Calculated properties

Calculations on Al3 Mo2 Ni1 (space group R-3m) with MS-B86bl yield a formation enthalpy of -0.3 eV/atom.
With DFT (PBEsol), we obtain for chalcopyrite CuBSe2 (space group I-42d) (ε_[001] = -1.5%, uniaxial) (remark: without LO-TO splitting) a highest Γ-point phonon frequency of 589 cm⁻¹.